Computed values

According to r2SCAN+rVV10, the reaction N-H* + HfCl4 → N-HfCl3* + HCl at a full inhibitor layer of (3-aminopropyl)triethoxysilane (bound by APTES → SiC9H22NO3* + H*; 1.7 per nm²), less one molecule per cell, on amorphous Si₃N₄ film surface with NH₂ and NH site densities of 4.3 and 4.3 nm⁻², respectively (in-plane cell area 1.16 nm²) (remark: an unconfirmed saddle; one patch of a glass that a learned potential made; the slab has a lower form) has a Bader charge of the reacting H atom at the transition state of 0.35 e, a Bader charge of the reacting Hf atom at the transition state of 2.47 e and a Bader charge of the reacting Cl atom at the transition state of -0.36 e. At the r2SCAN+rVV10 level, the reaction [C6H4FN]H* + Hf(NMe2)4 → [C6H4FN]Hf(NMe2)3* + HNMe2 (Hf(NMe2)4 = tetrakis(dimethylamido)hafnium) at a full inhibitor layer of FC6H4NH2 (bound by FC6H4NH2 + OH* → C6H5NF* + H2O; 3.3 per nm²), less one molecule per cell, on a-HfO₂ with an OH site density of 6.7 sites/nm² (in-plane cell area 1.19 nm²) (remark: one patch of a glass that a learned potential made) shows a Bader charge of the reacting H atom at the transition state of 0.45 e and a Bader charge of the reacting Hf atom at the transition state of 2.44 e. According to r2SCAN+rVV10, the reaction O-H* + MoO2(acac)2 → O-MoO2(acac)* + Hacac (MoO2(acac)2 = bis(acetylacetonato)dioxomolybdenum) at a full inhibitor layer of acetic acid (bound by AcOH + OH* → C2H3O2* + H2O; 5.4 per nm²), less one molecule per cell, on amorphous Al2O3 with 7.2 OH per nm² (1.11 nm² cell) (remark: one patch of a glass that a learned potential made; the inhibitors move aside, over an unknown barrier; the reference layer relaxed to a lower form; the slab has a lower form) has a Bader charge of the reacting H atom at the transition state of 0.65 e and a Bader charge of the reacting Mo atom at the transition state of 2.70 e. At the r2SCAN+rVV10 level, the reaction C6H11O* + H* → C6H12O at a full inhibitor layer of 3-hexyne (bound by hexyne + H* → C6H11*; 2.8 per nm²) on wurtzite CoO(0001) with 5.7 bridging OH per nm² (a model of native cobalt oxide) (in-plane cell area 1.40 nm²) (remark: the saddle may be that of another motion) shows a Bader charge of the reacting H atom at the transition state of 0.61 e and a Bader charge of the reacting C atom at the transition state of -0.10 e. At the r2SCAN+rVV10 level, the reaction O-H* + Mo(C6H6)2 → O-Mo(C6H6)(C6H6·H)* on amorphous MoO3 with 4.1 OH per nm² (a model of molybdenum's native oxide) (1.46 nm² cell) (remark: a structure isn't fully relaxed; an unconfirmed saddle; one patch of a glass that a learned potential made) shows a Bader charge of the reacting H atom at the transition state of 0.16 e, a Bader charge of the reacting Mo atom at the transition state of 1.18 e and a Bader charge of the reacting C atom at the transition state of -0.09 e. At the r2SCAN+rVV10 level, the reaction C5H7O2* + H2O → Hacac + OH* at a full inhibitor layer of acetylacetone (enol) (bound by Hacac + OH* → C5H7O2* + H2O; 2.5 per nm²) on disordered RuO₂ on Ru(0001) with an OH density of 3.8 nm⁻² (ruthenium native-oxide model) (in-plane cell area 1.57 nm²) (remark: an unconfirmed saddle; one patch of a glass that a learned potential made; the saddle covers only an earlier part of the step) shows a Bader charge of the reacting H atom at the transition state of 0.60 e.